Computed values

crystal  space group  functional  result
Sn₃Ga₂In  Pn3̄m, cubic  DFT (r2SCAN)  wavelength (dip in reflectance) 430 nm; reflectance (dip in reflectance) 71 %
Mn2OF3  Pnma  r2SCAN+U  magnetic moment 1.50 μB/atom
Pd₆MgSb₂  C2/m, monoclinic  DFT (r2SCAN)  field gradient Vzz (Mg) 1.52 ×10²¹ V/m²; field gradient's asymmetry (Mg) 0.52; quadrupole coupling size (Mg) 7.32 MHz; highest NQR line (Mg) 2.10 MHz; field gradient Vzz (Sb) -4.68 ×10²¹ V/m²; field gradient's asymmetry (Sb) 0.59
TiSrH₅  Pnma, orthorhombic  DFT (r2SCAN)  gap slope with pressure -31.8 meV/GPa; calculated gap slope with log volume 1.50 eV; calculated least direct gap slope with log volume 1.21 eV; log moment slope with log volume 1.02; hydrostatic bulk modulus 47.1 GPa
V₂LiRbO₆  C2/c, monoclinic  DFT (r2SCAN)  calculated least direct gap 3.27 eV
Y₂Ti₂O₇ (yttrium dititanate)  P2₁, monoclinic  DFT (r2SCAN)  nearest neighbours (Ti–O) 1.77 Å; nearest neighbours (Y–O) 2.21 Å
CuKHF₆  P1, triclinic  DFT (r2SCAN)  mean Bader charge (K) 0.93 e; mean Bader charge (Cu) 1.83 e; mean Bader charge (H) 0.74 e; mean Bader charge (F) -0.58 e
PdLaSb₃  Pbcm, orthorhombic  r2SCAN+rVV10  reflectance (450 nm) 50 %; reflectance (550 nm) 52 %; reflectance (633 nm) 54 %; reflectance (650 nm) 55 %
Pd₂Ti₃Hf  P4mm, tetragonal  DFT (r2SCAN)  formation energy -0.46 eV/atom
Ba2Pt4InSb3  P-4m2  DFT (r2SCAN)  states at the Fermi level per eV per atom of its element (Ba 5d) 0.56; states at the Fermi level per eV per atom of its element (Pt 5d) 0.38; states at the Fermi level per eV per atom of its element (In 5s) 0.10; states at the Fermi level per eV per atom of its element (In 5p) 0.61; states at the Fermi level per eV per atom of its element (Sb 5s) 0.057; states at the Fermi level per eV per atom of its element (Sb 5p) 0.49
RuFe₂Ba₃O₉  P3̄m1, trigonal  r2SCAN+U  plasma frequency 0.96 eV; rms Fermi velocity 1.01 ×10⁵ m/s; resistivity times mean free path 56.9 ×10⁻¹⁶ Ω m²; lowest plasma frequency 0.84 eV; highest plasma frequency 1.01 eV; resistivity times mean free path along best axis 52.4 ×10⁻¹⁶ Ω m²
MnCr₃B₄  Pmm2, orthorhombic  DFT (r2SCAN)  nearest neighbours (B–B) 1.78 Å; nearest neighbours (Cr–B) 2.15 Å; nearest neighbours (Mn–B) 2.15 Å